Calculated properties

[harmonic transition-state theory on RPBE//rev-vdW-DF2] reaction Ni(CH3N(CH2)CH2CH(CH3)O)(dmap)* → Ni(dmap)* + CH3N(CH2)CH2CH(CH3)O* on Ni(111), dmap: 1-dimethylamino-2-propoxide (remark: the barrier may be too low, as DFT didn't follow the whole path): log10(k_1/s⁻¹), forward step, T = 200 °C = 6.0, log10(k_1/s⁻¹), forward step, T = 300 °C = 7.2, log10(k_1/s⁻¹), forward step, T = 400 °C = 8.1, log10 of the reverse rate constant in s⁻¹ at 300 °C, per site at unit coverages = 2.9
[PBEsol on rescaled r2SCAN geometries] one additional S atom incorporated in an amorphous Ta36Si14N50 matrix, single cell, highest saddle of the easiest percolating path, neighbours Si 2.03, Ta 2.34, Ta 2.61, Ta 2.63 Å, no ZPE (remark: not checked against measurements; a cell of the glass isn't fully settled; the settled glass's own saddles weren't calculated, which makes the barrier unsure; a most stable site has a host atom moved to another place, and a lower one may have been missed; for H in metallic glasses such barriers are mostly above the measured ones; a learned potential made the glass): activation energy for diffusion = 3.36 eV
[PBEsol on HSE06 geometries] monoclinic ZrO2, Al-N pair (Al_Zr–N_O), charge +3, spin 1/2, on the O site with 3 Zr at a mean 2.09 Å, about C1 symmetry, nucleus: Zr with 6 O at 2.01 to 2.28 Å and 1 N at 2.86 Å, 2.86 Å from the atom with the most spin (remark: the isotropic part is numerically unsure by about 3 MHz; the isotropic part lacks core polarization): a_iso(⁹¹Zr) = 4.13 MHz
[HSE06-D3(BJ)//r2SCAN+rVV10] LaCl3(10-10), ligand transfer Cl* + H(Me2amd) → Me2amd* + HCl (Me2amd = N,N'-dimethylacetamidinate), which hands Me2amd to a top La atom (originally bonded to 8 Cl), surface area of 1.96 nm² per cell (remark: r2SCAN+rVV10 missed its lab check on barriers; a lower path may exist): forward activation barrier starting from the adsorbed reactant = 1.86 eV, transition-state energy vs. reactants at infinite separation = 0.36 eV, reverse activation barrier relative to the adsorbed products = 0.08 eV, overall energy barrier, desorption included (largest energy rise from any state to any later state) = 2.03 eV
[DD-PBE0 on HSE06 geometries] ZrSiO4 (I41/amd), Al-vacancy pair (Al_Si–V_O), charge 0, spin 1/2, about Cs symmetry, nucleus: O with 1 Al at 1.71 Å and 2 Zr at 2.12 to 2.14 Å, 1.71 Å from the atom with the most spin (remark: the sign means little, as η is near 1): ¹⁷O nuclear quadrupole coupling e²Qq/h = -2.33 MHz
[ωB97M-V on a saddle from the learned potential OrbMol-v2] gas-phase reaction between AlH(CH3)2 and atomic F yielding Al(CH3)2 and HF by abstraction (remark: not checked against measurements; DFT didn't confirm this saddle): TS electronic energy relative to isolated reactants (doublet surface) = -221.1 kJ mol⁻¹
[HSE06] monoclinic HfO2 (P21/c), La on Hf's site next to Zr on Hf's site, charge 0, spin 1/2, about C1 symmetry, nucleus: O with 2 Hf at 2.04 to 2.10 Å, 1 O at 2.09 Å and 1 La at 2.36 Å, with the most spin: l = 1 component of the spin population in the atom's PAW sphere = 0.427 electrons
[PBEsol] amorphous SiO2 slab bearing 4.1 OH per square nanometer of surface, band of the Mo-O stretch of O bonded to Mo (one mode per cell) at the reacting site before the step O-H* + O-MoOCl3* → (O)2MoOCl2* + HCl (earlier: MoOCl4 binds at O-H and loses Cl as HCl), in-plane cell area of 1.5 nm² (remark: not checked against measurements; one small patch, and a learned potential made the glass): IR intensity per cell with the field normal to the surface = 0.3 km/mol
[HSE06] a Ga vacancy with added 3 H near the interface of amorphous SiO2 on amorphous InGaZnO4, 2.6 Å into the amorphous InGaZnO4 from interface 1 (remark: one site in one model; the defect moves or rebonds away from this site; includes a wider rearrangement of the stack; an unsure charge correction; the passivant doesn't stay bonded at the defect; not checked against measurements): total binding energy with respect to 3 isolated H atoms (positive = stable), Fermi level at the a-InGaZnO4 valence band edge = 15.63 eV
[r2SCAN+rVV10] Be and Ge co-doped wurtzite GaN (4.17% and 4.17% of cation sites, respectively), fully relaxed, single Ga44Be2Ge2N48 SQS: volume per cation = 22.27 Å³, axial ratio c/a = 1.629, average internal structural parameter u = 0.3767
[r2SCAN+rVV10] bare bixbyite In2O3(111), etch step *InCl + HCl(g) → *InCl-Cl + H (on 1 O) (HCl splitting its H-Cl bond; once the site has reacted with 1 HCl), 1.78 nm² cell (remark: other bonds change too; the product isn't quite the equation's): vibrational zero-point correction to the product energy with respect to the infinitely separated reactants = 0.15 eV
[r2SCAN] polar orthorhombic (Pca21) HfO2 with Se on 1.56% of the anion sites, stress-free, Hf32O63Se cell (remark: not checked against measurements): cell length a = 5.269 Å, cell length b = 5.056 Å, unit-cell dimension along the c axis = 5.073 Å
[TASK] V_O–2H complex near the interface of a-La2O3 on a-SiO2, within non-crystalline SiO2, 1.6 Å from interface no. 1 (remark: one site in one model; a metastable level in HSE06; the passivant doesn't stay bonded at the defect; its depth differs with its charge; the same calculation in HSE06 missed its lab check): (+2/+1) charge transition level above the VBM of amorphous La2O3 = 3.93 eV
[r2SCAN on r2SCAN+rVV10 geometries] Hf2Si2O5N2 glass, one H2O molecule, most favorable site in one cell, center to nearest glass atom 2.15 Å before insertion, shortest contact after insertion 1.29 Å for H–O (remark: not checked against measurements; a learned potential made the glass; for the intact gas, which may also react with the glass): energy of solution from the gas phase (negative if energetically favourable) = -0.62 eV
[ωB97M-V//ωB97X-D3(BJ)] gas-phase dissociation S(NMe2)2⁺ → S(NMe2) + NMe2⁺ (rearranged) (remark: not checked against measurements): 0 K dissociation energy = 0.58 eV
[HSE06] Al7BN8 (Cm), Cd replacing B (Cd_B), alloy with an ordered atomic arrangement (remark: a charge may not be stable; the carriers may be the host's own; the host's gap may be too narrow; not checked against measurements): E(1-/3-) - E_VBM = 5.04 eV, E_CBM - E(1-/3-) = 0.01 eV
[r2SCAN+rVV10] S_1 on monolayer MoTe2 (remark: not checked against measurements): E_ad, free-atom reference (negative for exothermic adsorption) = -2.105 eV
[PBEsol (partly with r2SCAN force constants) + T-matrix and Boltzmann transport] GaInZnO4 (R3m), Re replacing In (Re_In), orientationally averaged, ordered configuration, 1×10²⁰ cm⁻³ defects in the +1 charge state with 3 unpaired electrons each, without scattering by free carriers (remark: the same calculation in r2SCAN missed its lab check on dopants that give free carriers; the defect's scattering is probably a little low; leaves out scattering by the defect's spin or reorientation; the real, disordered material conducts heat much less well): lattice thermal conductivity κ_L at 300 K including only the force-constant perturbation of the defect = 21.3 W/m·K
[r2SCAN ΔSCF] zinc-blende GaAs (F-43m), O-Zn pair (O_As–Zn_Ga), charge 0, atom: Zn with 3 As at 2.38 Å, part of the defect (remark: such values missed their lab check, which had only other elements; one k-point can split like atoms by about 0.3 eV): Zn 2p core-level shift with respect to Zn_Ga in the -1 charge state = 0.79 eV, Zn 2p initial-state CLS vs. Zn_Ga (q = -1) = 0.63 eV, core-hole screening contribution to the Zn 2p binding-energy shift with respect to substitutional Zn_Ga with charge -1 = 0.16 eV
[r2SCAN+rVV10] HfAl2O5 glass, reaction Hf-O + H2 → Hf-H + H-O of one molecule with one Hf-O bond, at one 2.07 Å bond picked for a low product, with the attacked Hf bonded to 7 O, and the leaving O to 2 Al and 1 Hf at angles of 103° and 104° to the bond, at the transition state (remark: a learned potential made the glass; the attacked bond doesn't fully break; a higher saddle may lie on the way): separation between the Hf under attack and the departing O = 2.31 Å, r(Hf_attacked–H_mol) for the molecule's attacking atom = 1.88 Å, H(attacking)–H(transferred) distance = 1.53 Å, d(O_leaving–H_transferred) = 1.00 Å
[rev-vdW-DF2//r2SCAN+rVV10] α-AlF3(01-12) (CN = 5 site), ligand transfer F* + Al(C2H5)3 → C2H5* + AlF(C2H5)2, which hands C2H5 to a top Al atom (originally bonded to 5 F), surface area of 1.92 nm² per cell (remark: not checked against measurements): adsorption energy of the reactant in the initial state, negative when bound = -1.91 eV, energy change from the separated reactants to the products as adsorbed, desorption not included = -1.11 eV, reaction energy with the surface in its lowest-energy configuration found, separated reactants to separated products = 0.34 eV
[RPBE on rescaled r2SCAN geometries] AlNb3 (Pm-3n), isolated 0.2 nm thick (100) slab, 1-layer slab, top and bottom faces Al/Nb-terminated (remark: not checked against measurements): per-atom excess energy E_exc vs. bulk (0 K, extra atoms vs. Al metal) = 2.349 eV atom⁻¹, excess energy per unit nominal surface area at 0 K with metallic aluminum as the reference for surplus atoms = 2.05 J m-2
[RPBE//rev-vdW-DF2] ScCl3 on (010)-oriented ScSi with a mixed Sc/Si terminating layer (crystal axes chosen so that c < a < b) (remark: the same calculation in rev-vdW-DF2 missed its lab check on binding energies): harmonic-oscillator adsorption free energy at 10 Pa, 200 °C = -1.50 eV, harmonic-oscillator adsorption free energy at 10 Pa, 300 °C = -1.23 eV, harmonic-oscillator adsorption free energy at 10 Pa, 400 °C = -0.96 eV
[LAK on r2SCAN geometries] amorphous In-Zn oxide (In:Zn = 1:5), O atom (bonded to 1 In and 3 Zn at 1.95 to 2.05 Å), defect-free, quenched sample 6 (remark: such values missed their lab check; a learned potential made the glass): nuclear quadrupole coupling constant C_Q of ¹⁷O = -3.35 MHz
[PBEsol on r2SCAN geometries] Ti5Si3 (P63/mcm), Fe_i migration: local magnetic moment on Fe in the transition state = 0 Bohr magnetons
[HSE06] wurtzite AlN, Y-vacancy pair (Y_Al–V_Al), charge -1, spin 1, about Cs symmetry, nucleus: Y with 5 N at 2.10 to 2.59 Å, part of the defect, 4.19 Å from the atom with the most spin (remark: the isotropic part lacks core polarization): A_iso(⁸⁹Y) = 1.00 MHz, axial component b of the ⁸⁹Y hyperfine tensor (where A∥ = a + 2b) = -0.48 MHz
[LDA] an SnS-type monolayer of SnSiSeTe (Si and Se above, Sn and Te below), in a form with the polar displacement turned along the zigzag axis, on the polar form's lattice (remark: not checked against measurements; the gap closes away from the polar form, so it's sensitive to the k-mesh): energy referenced to the polar state = 213.21 meV per 4-atom cell
[r2SCAN-D4//ωB97X-D3(BJ)] ligand swap between (cod)Pt(CH3)2 and SiH2I2 in the gas phase, forming (cod)Pt(CH3)I + SiH2ICH3, cod: 1,5-cyclooctadiene (remark: not checked against measurements): reaction enthalpy ΔH_r (298 K) = -79.6 kJ mol⁻¹
[HSE06 on r2SCAN geometries] indium gallium oxide (amorphous, 2 In per 1 Ga), In atom (neighbours O at 2.09, 2.09, 2.28, 2.31 and 2.40 Å; H at 1.89 Å; nearest metal Ga at 2.99 Å; 1.89 Å from the defect) at interstitial H (charge -1; as H on metal; nearest metals In at 1.9 Å, In at 2.0 Å, In at 2.3 Å, Ga at 3.2 Å and In at 3.3 Å) (remark: such values missed their lab check, which had only other elements; a learned potential made the glass; usually not the lowest form at this charge): ¹¹⁵In quadrupolar coupling constant C_Q = 199 MHz, electric-field-gradient (EFG) asymmetry η = 0.08
[r2SCAN+rVV10] one monolayer of PbSnTe2 in the SnS structure type, oriented with Sn,Te above and Pb,Te below, polar initial guess, then relaxed (remark: not checked against measurements): lattice period along the armchair axis = 4.613 Å, a_zigzag = 4.558 Å, geometric thickness (between the outermost planes of atomic centers) = 3.15 Å, polar displacement of the metal atoms along the armchair direction = 0.149 Å, in-plane 2D polarization = 141 pC/m, ΔV (vacuum above minus vacuum below) = -0.344 V
[optB88-vdW//rev-vdW-DF2] reaction Ir(MeCp)(cod)* → Ir(cyclo[CH2CH2CHCHCH2CHCHCH])(MeCp)* + H* on Ir(100), cod: 1,5-cyclooctadiene (remark: the same calculation in rev-vdW-DF2 missed its lab check): intrinsic activation energy of the surface step, from the adsorbed reactant = 0.62 eV, E_a,app (from the gas-phase reactant) = -1.09 eV
[r2SCAN+rVV10] hydrogen-terminated silicon (110) with one Si-H bond per top-layer atom, etch step H2O2(g) → H2O (near the surface, with no covalent bond to it) + O (on the site's own Si and its neighbour Si), with the surface's Si-Si parted (the first reaction of H2O2 near the Si-Si back bond of (*Si)(*SiH)2SiF), simulation cell of 1.25 nm²: change in surface-normal dipole per cell with products adsorbed vs. the pre-reaction surface (outward positive) = -0.20 e Å